Computed values

Q: What does r2SCAN give for SrAgIn5 in P4/mmm?
A: The electrons per atom (filled shells, Ag 4d) is 9.7, the band centre from the Fermi level (filled shells, Ag 4d) is -5.60 eV, the electrons per atom (filled shells, In 5s) is 1.3, the band centre from the Fermi level (filled shells, In 5s) is -5.22 eV, the electrons per atom (filled shells, In 5p) is 2.1 and the band centre from the Fermi level (filled shells, In 5p) is -2.82 eV.

Q: What does r2SCAN give for PaMn3Se6 in R3?
A: The electrons per atom (filled shells, Mn 3d) is 5.3, the band centre from the Fermi level (filled shells, Mn 3d) is -3.44 eV, the electrons per atom (filled shells, Pa 6d) is 2.7, the electrons per atom (filled shells, Pa 5f) is 1.7, the band centre from the Fermi level (filled shells, Pa 5f) is -1.49 eV and the electrons per atom (filled shells, Se 4p) is 4.7.

Task: estimate the r2SCAN result for Ga2Co3Sr in P6/mmm.
Answer: electrons per atom (filled shells, Co 3d) 7.9, band centre from the Fermi level (filled shells, Co 3d) -1.99 eV, electrons per atom (filled shells, Ga 4s) 1.3, band centre from the Fermi level (filled shells, Ga 4s) -6.78 eV, electrons per atom (filled shells, Ga 4p) 2.6 and band centre from the Fermi level (filled shells, Ga 4p) -2.97 eV

Q: What does r²SCAN+U+rVV10 give for VNaK2I6 in R-3?
A: The electrons per atom (filled shells, K 3p) is 6.0, the band centre from the valence band top (filled shells, K 3p) is -12.98 eV, the electrons per atom (filled shells, V 3d) is 3.5, the band centre from the valence band top (filled shells, V 3d) is -1.71 eV, the electrons per atom (filled shells, I 5p) is 5.5 and the band centre from the valence band top (filled shells, I 5p) is -1.42 eV.

Q: What does r2SCAN give for SnNiTmLi in F-43m?
A: The electrons per atom (filled shells, Tm 5d) is 2.5, the band centre from the valence band top (filled shells, Tm 5d) is -2.22 eV, the electrons per atom (filled shells, Ni 3d) is 8.9, the band centre from the valence band top (filled shells, Ni 3d) is -1.71 eV, the electrons per atom (filled shells, Sn 5s) is 1.3 and the band centre from the valence band top (filled shells, Sn 5s) is -8.05 eV.

Task: estimate the r2SCAN result for BaCo4Sn12 in Im-3.
Answer: electrons per atom (filled shells, Ba 5p) 5.9, band centre from the Fermi level (filled shells, Ba 5p) -13.43 eV, electrons per atom (filled shells, Co 3d) 8.0, band centre from the Fermi level (filled shells, Co 3d) -1.60 eV, electrons per atom (filled shells, Sn 5s) 1.6 and band centre from the Fermi level (filled shells, Sn 5s) -6.88 eV

Q: What does r2SCAN give for Hf12Al3Sn in P4/mmm?
A: The electrons per atom (filled shells, Hf 5d) is 3.1, the band centre from the Fermi level (filled shells, Hf 5d) is -1.73 eV, the electrons per atom (filled shells, Al 3p) is 2.4, the band centre from the Fermi level (filled shells, Al 3p) is -2.64 eV, the electrons per atom (filled shells, Sn 5s) is 1.2 and the band centre from the Fermi level (filled shells, Sn 5s) is -8.45 eV.

Task: estimate the r²SCAN+rVV10 result for C8H9NO2S in P-1.
Answer: electrons per atom (filled shells, N 2p) 3.9, band centre from the valence band top (filled shells, N 2p) -7.90 eV, electrons per atom (filled shells, S 3p) 3.9 and band centre from the valence band top (filled shells, S 3p) -2.79 eV

Q: What does r2SCAN give for ZnCuRh6 in C2/m?
A: The electrons per atom (filled shells, Rh 4d) is 8.3, the band centre from the Fermi level (filled shells, Rh 4d) is -2.78 eV, the electrons per atom (filled shells, Cu 3d) is 9.7, the band centre from the Fermi level (filled shells, Cu 3d) is -2.62 eV, the electrons per atom (filled shells, Zn 3d) is 10 and the band centre from the Fermi level (filled shells, Zn 3d) is -7.12 eV.

Task: estimate the r2SCAN result for AgSr4N in P2_1/c.
Answer: electrons per atom (filled shells, Ag 4d) 9.9, band centre from the Fermi level (filled shells, Ag 4d) -4.86 eV, electrons per atom (filled shells, N 2p) 4.9 and band centre from the Fermi level (filled shells, N 2p) -1.93 eV

Q: What does r2SCAN give for Ga2PdRh in P4/mmm?
A: The electrons per atom (filled shells, Rh 4d) is 8.4, the band centre from the Fermi level (filled shells, Rh 4d) is -3.15 eV, the electrons per atom (filled shells, Pd 4d) is 9.3, the band centre from the Fermi level (filled shells, Pd 4d) is -3.84 eV, the electrons per atom (filled shells, Ga 4s) is 1.0 and the band centre from the Fermi level (filled shells, Ga 4s) is -7.89 eV.

Q: What does r²SCAN+U give for MgNiTiO9P2 in Pnma?
A: The electrons per atom (filled shells, Ni 3d) is 8.2, the band centre from the valence band top (filled shells, Ni 3d) is -2.16 eV, the electrons per atom (filled shells, Ti 3d) is 1.9, the band centre from the valence band top (filled shells, Ti 3d) is -3.63 eV, the electrons per atom (filled shells, P 3p) is 1.0 and the band centre from the valence band top (filled shells, P 3p) is -5.50 eV.